harmonic transition-state theory on optB88-vdW//rev-vdW-DF2 gives the reaction Ti(HN(CH3)2)N* → TiN* + HN(CH3)2* on N/Ti-terminated TiN(100) (remark: the same calculation in rev-vdW-DF2 missed its lab check on barriers) a log10 of the forward rate constant in s⁻¹ (200 °C) of 4.4, a log10 of the forward rate constant in s⁻¹ (300 °C) of 5.8, a log10 of the forward rate constant in s⁻¹ (400 °C) of 6.7 and a log10 of the backward rate constant in s⁻¹ (300 °C, per site at unit coverages) of 9.0.
harmonic transition-state theory on RPBE//rev-vdW-DF2 gives the reaction Ru(tmm)(CO)3* → Ru(CH2C(CH)CH2)(CO)3* + H* on Ru(10-11) (tmm: trimethylenemethane) a log10 of the forward rate constant in s⁻¹ (200 °C) of 7.9, a log10 of the forward rate constant in s⁻¹ (300 °C) of 8.9, a log10 of the forward rate constant in s⁻¹ (400 °C) of 9.5, a log10 of the backward rate constant in s⁻¹ (300 °C, per site at unit coverages) of 1.4 and a log10 of the reaction probability per collision from the gas (300 °C) of 0.0.